First-principles data

## orthorhombic Li12As2BiP (Imm2)
vdW-DF results
formation energy referenced to the P-6m2 phases of Li6AsBi and Li6AsP: 5.325 meV/atom